Calculated properties

According to rev-vdW-DF2, the reaction C2* → 2 C* on Ir(211) (remark: this method missed its lab check) has a transition-state energy relative to the adsorbed reactant of 1.48 eV.
According to rev-vdW-DF2, *CF₄ → *CF₃ + *F over Mo(110) (remark: this method missed its lab check) has a transition-state energy relative to the adsorbed reactant of 1.06 eV and an ETS relative to the gas-phase reactant of 0.92 eV.
According to optB88-vdW//rev-vdW-DF2, the reaction SiIN(CH3)2* → N(CH3)2* + SiI* on Si-terminated hexagonal MoSi2(10-11) (remark: the same calculation in rev-vdW-DF2 missed its lab check) has a transition-state energy relative to the adsorbed reactant of 0.55 eV.
At the RPBE//rev-vdW-DF2 level, the reaction CH2C(CH2)CO* → CH2CCH2* + CO* on Ru(10-11) shows a transition-state energy relative to the adsorbed reactant of 0.27 eV.
At the rev-vdW-DF2 level, the reaction Si3H8* → SiH3SiHSiH3* + H* on Ru/Si-terminated CsCl-type RuSi(110) precovered with 1.2 dmbd per nm² (1.7 nm² cell, dmbd: 2,3-dimethylbutadiene) (remark: this method missed its lab check on clean surfaces' barriers; an adsorbate has partly split; it may split as it lands; the surface itself rearranges) shows a transition-state energy relative to the adsorbed reactant of 0.77 eV.
According to optB88-vdW//rev-vdW-DF2, *CH₂C(N)CH₂O → *CH₂C(CH₂)N + *O over Cu(111) (remark: the same calculation in rev-vdW-DF2 missed its lab check) has a transition-state energy relative to the adsorbed reactant of 1.13 eV.
According to optB88-vdW//rev-vdW-DF2, the reaction Ti(N(CH3)2)2NCl* → Ti(N(CH3)2)2N* + Cl* on N/Ti-terminated TiN(100) (remark: the same calculation in rev-vdW-DF2 missed its lab check) has a transition-state energy relative to the adsorbed reactant of 0.85 eV.
According to r2SCAN+rVV10//rev-vdW-DF2, the dissociation of Ta(NH)Cl₄* into TaNCl₄* and H* on N-terminated ε-TaN(10-11) (remark: the same calculation in rev-vdW-DF2 missed its lab check; a bond is so stretched that an adsorbate may be little more than its pieces; the barrier may be far too high, as the path may not begin at the reactant's lowest pose) has a transition-state energy relative to the adsorbed reactant of 1.97 eV.
According to r2SCAN+rVV10//rev-vdW-DF2, cyclo[CH₂CH₂CH₂CH₂CH]* → cyclo[CH₂CH₂CH₂CHCH]* + H* on Ni-terminated δ-Ni₂Si(100) (axes b < a < c) (remark: the same calculation in rev-vdW-DF2 missed its lab check) has a transition-state energy relative to the adsorbed reactant of 0.07 eV.
At the optB88-vdW//rev-vdW-DF2 level, *CH₃C(CH₂)NH₂ → *CH₃C(CH)NH₂ + *H over Rh(111) (remark: the same calculation in rev-vdW-DF2 missed its lab check) shows a transition-state energy relative to the adsorbed reactant of 0.48 eV and an ETS relative to the gas-phase reactant of -1.38 eV.
According to RPBE//rev-vdW-DF2, the splitting of surface-bound TiCl₂ into surface-bound TiCl and one chlorine adatom on the silicon/titanium-terminated (131) face of C54 TiSi₂ (a-axis shortest, c-axis longest) (remark: the saddle has no imaginary mode on a rigid slab) has a transition-state energy relative to the adsorbed reactant of 1.19 eV.
At the RPBE//rev-vdW-DF2 level, Al(CH₃)₃Cl* → Al(CH₃)₂Cl* + CH₃* on Al-terminated θ-CuAl₂(001) (remark: the saddle has no imaginary mode on a rigid slab; an earlier saddle may be higher) shows a transition-state energy relative to the adsorbed reactant of 0.49 eV.
At the RPBE//rev-vdW-DF2 level, Cp ligand loss from Al(CH₃CH(CH₂)CH₃)(Cp)* to give Al(CH₃CH(CH₂)CH₃)* and adsorbed Cp on Al/Ir-terminated IrAl(110) (remark: the saddle is mainly another motion than the bond's breaking) shows a transition-state energy relative to the adsorbed reactant of 0.74 eV.
According to RPBE//rev-vdW-DF2, the loss of one H atom from adsorbed CH₃CH(CH₃)NCHCH₃ to the Al/Ni-terminated NiAl(110) surface, leaving CH₃CH(CH₃)NCCH₃* and H* has a transition-state energy relative to the adsorbed reactant of 1.11 eV and an ETS relative to the gas-phase reactant of 1.09 eV.
According to r2SCAN+rVV10//rev-vdW-DF2, the reaction chd* → cyclo[CH2CHCHCHCHCH]* + H* on Si-terminated TiSi(210) (axes b < c < a) (chd: 1,3-cyclohexadiene) (remark: the same calculation in rev-vdW-DF2 missed its lab check) has a transition-state energy relative to the adsorbed reactant of 0.64 eV and an ETS relative to the gas-phase reactant of -0.61 eV.
According to rev-vdW-DF2, the reaction Rh(Cp)* → Rh* + (Cp)* on Al/Rh-terminated RhAl(110) (remark: this method missed its lab check; a much lower path may exist; DFT didn't follow the whole path) has a transition-state energy relative to the adsorbed reactant of 1.86 eV.